DFT results

According to DD-r2SCAN, a tellurium-for-oxygen substitution in α-Al2O3 in R-3c (total magnetization (μB): 0 for q = +4, 1 for q = +3) (remark: it has rearranged away from the named sites; one charge is never the lowest (negative U); an unsure charge correction) has a configuration coordinate displacement ΔQ for the +4/+3 transition of 2.99 amu^½ Å and a maximum ionic displacement between the +4 and +3 charge states of 0.23 Å.